Calculated properties

At the revPBE+D3(BJ) level, the (100) surface of MgAg3 (I4/mmm) (10.2 Å film) (remark: doubtful: it includes the strain energy of another functional's geometry) shows a γ_surf of 1.81 J m⁻². At the HSE03 level, a neutral O-site vacancy (site 2 of 5) in Ba2MoO8RuSr2 (Amm2, #38) (supercell of 28 atoms) shows a calculated widest DOS gap near the Fermi level E_F of 0.713 eV and a calculated energy separation between the highest filled and lowest empty states of 0.713 eV. According to r2SCAN meta-GGA, Sc substituting for Zr in ZrTiSi4 (Amm2) (20% Sc) has a density of states N(E) averaged over approximately E_F ± 0.4 eV of 0.244 states/eV per atom. At the DFT-LDA level, the bcc elemental iron (001) surface (Im-3m, #229) (9.9 Å thick) shows a density of states N(E) averaged over approximately E_F ± 0.2 eV of 1.207 states/eV per atom, a spin polarization ratio near the Fermi energy of -17.35 % and a largest local magnetic moment (spin contribution) of 3.050 μB. At the PBE+D3(BJ) level, a two-dimensional crystal of NbS4W (Cm, #8) (1-layer) shows a nearest-neighbor distance averaged over all atoms of 2.422 Å, a distance between the outermost atomic planes of 3.154 Å, a lattice parameter a of 3.245 Å and a lattice constant b of 5.628 Å. At the GGA-PBE level, CoNPd3 (P4/mmm, #123) (remark: doubtful: the cell and its end members may not have kept one structure) shows an excess enthalpy over a mechanical mixture of Pm-3m Co4N and Pm-3m Pd4N of -14.31 meV atom⁻¹. According to PBE+rVV10L, C3TaTiW (I4mm, #107) has a density of states N(E) averaged over approximately E_F ± 0.4 eV of 0.328 states/eV per atom. According to LAK, Al-site Si in B2 AlIr (Pm-3m, #221) (1 of 16 replaced) (remark: doubtful: it includes the strain energy of another functional's geometry) has a substitutional energy of 1.93 eV. At the PET-MAD-S 1.6 (machine-learned potential) level, the (11-20) surface of InGa2PSb2 (P3m1) (4.3 Å film) shows a γ_surf of 0.38 J m⁻². According to r2SCAN meta-GGA, the MoN4TaW2 (11-20) surface (P3m1, #156) (7.2 Å thick) has a vacuum work function of 4.39 eV. At the GGA-PBEsol level, the magnesium germanium nitride (11-20) surface (R-3m, #166) (5.9 Å thick) shows an E_vac − E_VBM of 4.55 eV. According to GGA-PBE, NaLiCO3 (C2/m) (remark: doubtful: it includes the strain energy of another functional's geometry) has an excess enthalpy over a mechanical mixture of C2/m Na2CO3 and C2/m Li2CO3 of 47.67 meV atom⁻¹.